{"formula": "O7Si2Y2", "sg": "No. 11", "xc": "r2SCAN", "optical dielectric constant": 3.10, "ε_ionic": 6.21, "optical refractive index": 1.76, "birefringence": 0.014, "reflectance in the transparent region below the gap": 0.076, "α_e [Å³ per formula unit]": 13.9, "experimental value": "O7Si2Y2 (phase not stated): refractive index = 1.731 (at 589 nm, least principal value)"}
{"formula": "B6CaO18Sr6Zr", "sg": "No. 148", "xc": "r2SCAN", "mean on-site interatomic force constant (IFC) for Sr [N/m]": 110, "mean on-site interatomic force constant (IFC) for Ca [N/m]": 136, "mean on-site interatomic force constant (IFC) for Zr [N/m]": 416, "mean on-site interatomic force constant (IFC) for B [N/m]": 616, "mean on-site interatomic force constant (IFC) for O [N/m]": 300}